Calculated properties

HSE06 run on cubic Zn3WO6 [Pa-3] finished: calculated E_gap = 4.2 eV
HSE06 run on Cu2ZnSnS4 [I-42m] finished: calculated E_gap = 1.2 eV
HSE06 run on GeO(SO4) [C2/c] finished: calculated E_gap = 5.6 eV
r2SCAN+D4 run on orthorhombic La4GeTe4 [Cmce] finished: mass density = 6.51 g cm⁻³, ΔE vs. competing phases = 44 meV/atom
r²SCAN run on orthorhombic Li2ZrO3 [Cmmm] (remark: no self-trapped carrier was found) finished: self-trapping energy E_ST for electrons = 0.00 eV
r²SCAN run on Fe2W4O11Te2 [Cmmm] finished: mass density = 6.93 g cm⁻³, ΔE vs. competing phases = 59 meV/atom, cohesive energy = 5.84 eV atom⁻¹, density of states at the Fermi energy = 0.17 per eV per atom
r2SCAN+rVV10 run on monoclinic Sn(BF4)F [P21] finished: self-trapped hole (STH) binding energy = 1.44 eV, single-particle level of the hole polaron measured from the VBM = 3.59 eV
r2SCAN+rVV10 run on rhombohedral Ba10Ge2O11 [R-3m] finished: E_f = -2.6 eV atom⁻¹
r²SCAN run on Ti5B6 [Cmmm], dilute Cu solute finished: Cu solution energy E_sol = 1.85 eV, Cu dissolution enthalpy under solute-saturated conditions = 1.95 eV, change in crystal volume on incorporating a single copper impurity = 8.8 Å3, ΔH_sol(saturation) − ΔH_sol(elemental reference) = 0.10 eV
r²SCAN run on cubic TiAl12 [Im-3] finished: magnetization M = 0.0 μB per atom
r²SCAN run on pyrochlore Lu2Ge2O7 [Fd-3m] finished: rigidity modulus = 131 GPa, elastic modulus (E) = 329 GPa
r²SCAN run on trigonal Ti2Cu12O [P-3] finished: bulk modulus B = 165 GPa
r2SCAN+U run on Tm2V2O7 [Fd-3m] (remark: 4f moments left out) finished: max. atomic moment = 0.84 Bohr magnetons, μ_0M_s = 0.19 T, E(lowest non-FM order) − E(FM) = 6 meV per magnetic atom
HSE06+D3 run on triclinic Li4GaAl3Te4Se4 [P1] finished: E_f = -1.0 eV atom⁻¹
HSE06 run on tetragonal La8Pd9Se12 [I-42d] finished: calculated E_g (with SOC) = 1.93 eV
r²SCAN run on orthorhombic MgInGaF6 [Pnma] finished: rigidity modulus = 34 GPa, elastic modulus (E) = 83 GPa